r²SCAN gives La2MgAg3 (space group P-3m1, #164) a mean La Bader volume of 23.8 Å³, a mean Mg Bader volume of 9.5 Å³ and a mean Ag Bader volume of 31.1 Å³.
r²SCAN predicts that Mg8In5Sn (space group I-4) has a mean Mg Bader volume of 8.9 Å³, a mean In Bader volume of 43.7 Å³ and a mean Sn Bader volume of 46.7 Å³.
r²SCAN gives ordered In1.5Ga0.5Sn (space group Cmmm, #65) a mean In Bader volume of 26.8 Å³, a mean Ga Bader volume of 20.5 Å³ and a mean Sn Bader volume of 29.8 Å³.
r²SCAN gives Sr2Zn5Si3 (space group P4mm) a mean Sr Bader volume of 18.1 Å³, a mean Zn Bader volume of 17.3 Å³ and a mean Si Bader volume of 22.7 Å³.